First-principles data

## one H2 molecule on free-standing monolayer 1H-WS2 with a vacancy of one W and three of its S neighbours (cut from the upper face), upper-face physisorption minimum
r2SCAN+rVV10 results
remark: the defect has reconstructed, with an atom moved to another site; the molecule can also react with the sheet
molecular H-H bond length: 0.744 angstrom
greatest distance by which a membrane atom is displaced: 0.01 angstrom
net spin moment: 0.00 Bohr magnetons

## H2/porous graphene (one molecule, free-standing sheet, fused two-ring C10 unit removed, 8 rim atoms with one H each), at the physisorption minimum
r2SCAN+rVV10 results
molecular H-H bond length: 0.744 angstrom
greatest distance by which a membrane atom is displaced: 0.08 angstrom
net spin moment: 0.00 Bohr magnetons